First-principles data

## CoCuCr₂O₈ (C2/m)
PBEsol results
avg. distance from Cu to its 6 NNs: 2.081 Å
avg. distance from Co to its 6 NNs: 1.870 Å

## MgCd₂CuO₄ (Cmmm)
r²SCAN results
avg. distance from Cu to its 6 NNs: 2.369 Å